First-principles data

crystal  space group  case  functional  atomic volume [Å3/atom]
Fe<sub>4</sub>CoCu<sub>3</sub>B<sub>4</sub>  Amm2  -  DFT (PBEsol)  8.9
ZrZn<sub>2</sub>Ga  P6<sub>3</sub>/mmc  -  r2SCAN meta-GGA  16.8
HfZrCu2Ga2  P-6m2  -0.5% uniaxial strain along [0001]  HSE06 hybrid DFT  16.5
Mo2SSeTe2  P3m1  -  r2SCAN+D3(BJ)  22.1